Simulation summary

hcp copper (P6₃/mmc), +0.75% (10-10) biaxial strain
functional: PBEsol
electronic density of states near the Fermi level (within about 0.2 eV): 0.326 states/eV per atom
average Fermi velocity: 9.668 10⁵ m/s
energy relative to the unstrained structure: 0.896 meV atom⁻¹
mean in-plane stress σ∥ (positive = tensile): 1.791 GPa

cubic ordered Sc₀.₅Ga₀.₅N (Fd-3m)
functional: LAK
remark: doubtful: it includes the strain energy of another functional's geometry
ΔEf: -1.09 eV atom⁻¹

orthorhombic CaPbTi₂O₆ (Pmm2)
functional: r2SCAN
V/N: 12.9 A^3/atom

trigonal AlSc₂Ga₃N₆ (P3m1), uniaxially strained by -2% along [0001]
functional: MACE-MPA-0 (machine-learned potential)
V/N: 10.0 A^3/atom

hexagonal TaNbCN (P6₃mc)
functional: PBEsol
unit-cell parameter a: 3.101 Å
unit-cell edge length c: 10.54 Å
mass density: 11.35 g/cm³
average nearest-neighbor distance: 2.182 Å
minimum distance from N to its nearest neighbors: 2.267 Å
distance from N to its farthest first-shell neighbor: 2.324 Å

trigonal Ga₂AlP₃ (P3m1), [0001] axis strained by +2%, remaining dimensions unchanged
functional: PBEsol
calculated energy gap: 1.41 eV

SnAs₂Se₂Te₂, atomically thin sheet, in the SnSb₂Se₂Te₂ lattice
functional: r2SCAN
remark: doubtful
electronic density of states near the Fermi level (within about 0.2 eV): 0.070 states/eV per atom

hexagonal ordered InGa₀.₅Al₀.₅O₃ (P-6m2)
functional: GW (G0W0@PBE)
calculated energy gap: 3.44 eV